Calculations on adsorbed C2H5 on Ru(0001) bearing 1.3 preadsorbed 1,5-cyclooctadiene (cod) molecules per nm² (1.59 nm² cell, cod: 1,5-cyclooctadiene) with RPBE//rev-vdW-DF2 (remark: the same calculation in rev-vdW-DF2 missed its lab check on clean surfaces; the clean surface's cell may differ in width) yield a change in adsorption energy from the clean surface (positive if weaker) of 0.28 eV. With optB88-vdW//rev-vdW-DF2, we obtain for single O atom on the Rh(111) surface bearing 1.9 CH3C5H4 per nm² (periodic surface cell of 1.57 square nanometres) (remark: the same calculation in rev-vdW-DF2 missed its lab check on clean surfaces; the clean surface's cell may differ in width) a change in adsorption energy from the clean surface (positive if weaker) of 0.00 eV. Calculations on SiH3Cl* on NbSi2(10-12) (Si-terminated) with 6.5 Br per nm² pre-adsorbed (periodic surface cell of 1.53 square nanometres) with RPBE//rev-vdW-DF2 (remark: the same calculation in rev-vdW-DF2 missed its lab check on clean surfaces; the surface itself rearranges; an adsorbed state may be short-lived; it binds differently on the clean surface) yield a change in adsorption energy from the clean surface (positive if weaker) of 0.43 eV. Calculations on MoO2Cl adsorbed on Si-terminated Mo3Si(110) with 17.7 × 10¹⁴ atoms/cm² of predeposited Si (periodic surface cell of 1.35 square nanometres) with rev-vdW-DF2 (remark: this method missed its lab check on clean surfaces; the search may have missed a lower arrangement of the layer; the clean surface was searched harder than the layer) yield a change in adsorption energy from the clean surface (positive if weaker) of 0.66 eV. With RPBE//rev-vdW-DF2, we obtain for H2O on the (110) surface of molybdenum precovered with 8.9 chlorine atoms per nm² (periodic surface cell of 1.12 square nanometres) (remark: the same calculation in rev-vdW-DF2 missed its lab check on clean surfaces; it binds differently on the clean surface) a change in adsorption energy from the clean surface (positive if weaker) of 0.37 eV. With rev-vdW-DF2, we obtain for Si3H8 on Si-terminated C54 TiSi2(111) with 15.4 preadsorbed F atoms per nm² (periodic surface cell of 1.36 square nanometres) (remark: this method missed its lab check on clean surfaces; the surface itself rearranges; the layer rearranges into a lower form than its reference; an adsorbed state may be short-lived; it may split as it lands; the layer has a lower arrangement that the search missed; may include a further rebuilding of the surface; it binds differently on the clean surface) a change in adsorption energy from the clean surface (positive if weaker) of 0.49 eV. Calculations on Ir(C2H4)2(O2C5H7) adsorbed on CO-precovered Ir(211) at 7.7 CO nm⁻² (1.82 nm² cell, acac: acetylacetonate) with r2SCAN+rVV10//rev-vdW-DF2 (remark: the same calculation in rev-vdW-DF2 missed its lab check on clean surfaces; it may split as it lands) yield a change in adsorption energy from the clean surface (positive if weaker) of 2.40 eV. With RPBE//rev-vdW-DF2, we obtain for SiH3SiH2SiH2 on Ni/Si-terminated NiSi(111) with 0.6 iPr-dad nm⁻² preadsorbed (1.54 nm² cell, iPr-dad: 1,4-diisopropyl-1,4-diazabutadiene) (remark: the same calculation in rev-vdW-DF2 missed its lab check on clean surfaces; the clean surface's cell may differ in width) a change in adsorption energy from the clean surface (positive if weaker) of 0.15 eV. With RPBE//rev-vdW-DF2, we obtain for Co(acac)2 adsorbed on Co/Si-terminated CoSi(100) precovered with 1.9 acac per nm² (1.56 nm² cell, acac: acetylacetonate) (remark: the same calculation in rev-vdW-DF2 missed its lab check on clean surfaces; it binds differently on the clean surface) a change in adsorption energy from the clean surface (positive if weaker) of 0.64 eV. Calculations on MoO2Br2 on Si-terminated tetragonal MoSi2(112) with 6.5 CH3 nm⁻² preadsorbed (periodic surface cell of 1.24 square nanometres) with RPBE//rev-vdW-DF2 (remark: the same calculation in rev-vdW-DF2 missed its lab check on clean surfaces; the surface itself rearranges; the layer rearranges into a higher form than its reference, and a lower one may exist; it may split as it lands; an adsorbed state may be short-lived; the layer has a lower arrangement that the search missed; may include a further rebuilding of the surface) yield a change in adsorption energy from the clean surface (positive if weaker) of 2.69 eV. Calculations on CH3 on EtCp-precovered (3.0 nm⁻²) Al/Ni-terminated NiAl(110) (periodic surface cell of 1.64 square nanometres) with rev-vdW-DF2 (remark: this method missed its lab check on clean surfaces; the clean surface's cell may differ in width) yield a change in adsorption energy from the clean surface (positive if weaker) of 0.13 eV. With optB88-vdW//rev-vdW-DF2, we obtain for W(CH3)6* on Si-terminated tetragonal WSi2(112) with W* preadsorbed at 18.5 nm⁻² (periodic surface cell of 1.24 square nanometres) (remark: the same calculation in rev-vdW-DF2 missed its lab check on clean surfaces; an adsorbed state may be short-lived; it may split as it lands; the layer is metastable; it binds differently on the clean surface) a change in adsorption energy from the clean surface (positive if weaker) of -3.35 eV.